Within HSE06, O incorporated on the N sublattice (O_{N}) (site 7 of 7) in Y3Sc4N7 (I4mm, tetragonal) (7.14% O) is found to have a theoretical gap between filled and empty levels of 0.000 eV. Within LDA, Se incorporated on the Te sublattice (Se_{Te}) in NaCl-type GaTe (1 in 16) (remark: doubtful: it includes the strain energy of another functional's geometry) is found to have a substitution energy of -0.27 eV. Within HSE06, CsAgTeS3 (P21/c) (remark: doubtful: it includes the strain energy of another functional's geometry) is found to have a formation energy of -0.50 eV per atom. As substituting for P in TaRhP (Pnma) (1 in 8) was studied in OFR2, where its density of states within about 0.4 eV of the Fermi level equals 0.538 states/eV per atom. Within HSE06, the (100) face of Cs2GeCl5Br (I4mm, tetragonal) (14.7 Å film) is found to have an electron affinity of 4.27 eV. Within MACE-MPA-0 (machine-learned potential), RuRh2Co (P4/mmm) is found to have an elastic constant C44 of 181.7 GPa, a Poisson's ratio (Hill average) of 0.274, a longitudinal speed of sound in a polycrystal of 6.471 km/s, a transverse speed of sound in a polycrystal of 3.612 km/s and an elastic Debye temperature of 502.8 K. The (100) face of Cu2InAlS2Se2 (C2, monoclinic) (13.8 Å film) was studied in HSE06, where its ionization potential equals 5.47 eV. Within r2SCAN+D3(BJ), a neutral Cd antisite on the Te site (Cd_{Te}) (next to 4 Cd) in CdZnTe2 (P-4m2, tetragonal) (32-atom cell) (remark: doubtful) is found to have a net spin moment of the cell of 2 μB and a largest spin moment on one atom of 0.217 μB.